DFT results

When the ScPd₄Au (100) surface (space group #65) (6.0 Å thick) is calculated with r²SCAN, the surface energy is 1.67 J/m².

We ran HISS on the ZrIrP (100) surface (space group #62) (16.2 Å thick) (remark: doubtful: it includes the strain energy of another functional's geometry) and found that its surface energy is 2.69 J/m².

When the LaAuO (101) surface (space group #129) (14.1 Å thick) is calculated with HSE06, the surface energy is 0.61 J/m².

When the ordered In₂S₁.₅Se₁.₅ (100) surface (space group #5) (19.6 Å thick) is calculated with PET-MAD-S 1.6 (machine-learned potential), the surface energy is 0.38 J/m².

When the C14 Laves phase KNa₂ (101̄0) surface (12.7 Å thick) is calculated with HSE06 (remark: doubtful: it includes the strain energy of another functional's geometry), the surface energy is 0.16 J/m².

We ran PET-MAD-S 1.6 (machine-learned potential) on the CaPdGe (010) surface (space group #14) (8.6 Å thick) and found that its surface energy is 1.11 J/m².

We ran PET-OMat-S (machine-learned potential) on the MnP-type VS (110) surface (8.3 Å thick) (remark: doubtful: the cells may differ in a second way, such as a distortion that only some of them made, so their differences needn't come from the stated change) and found that its surface energy is 1.20 J/m².

We ran PET-OMat-S (machine-learned potential) on the PbSn₂Se₂Te (112̄0) surface (space group #156) (8.6 Å thick) and found that its surface energy is 0.17 J/m².

When the (110) surface of MoPt2Ag (space group P4/mmm) (7.9 Å film) is calculated with HISS+SOC (remark: doubtful: it includes the strain energy of another functional's geometry), the surface energy is 2.23 J/m².

We ran r²SCAN on the Co₃NiCu₃ (100) surface (space group #107) (3.7 Å thick) and found that its surface energy is 2.23 J/m².

We ran GGA-PBEsol on the CaLaAgTe₃ (010) surface (space group #11) (6.5 Å thick) and found that its surface energy is 0.75 J/m².

We ran r²SCAN on the Ba₂Rh₂Zn (112̄0) surface (space group #166) (6.7 Å thick) and found that its surface energy is 0.65 J/m².

When the (111) surface of Ca6Mg2N (space group Fm-3m) (5.9 Å film) is calculated with r²SCAN, the surface energy is 0.60 J/m².

When the (11-20) surface of GaAl3PSb3 (space group R3m) (10.6 Å film) is calculated with HSE06 (remark: doubtful: it includes the strain energy of another functional's geometry), the surface energy is 0.55 J/m².

We ran PET-OMAD-S (machine-learned potential) on the Ca₂MgAg₃ (101̄0) surface (space group #164) (8.7 Å thick) and found that its surface energy is 0.74 J/m².

We ran r²SCAN on the TiNb (110) surface (space group #139) (11.4 Å thick) and found that its surface energy is 2.02 J/m².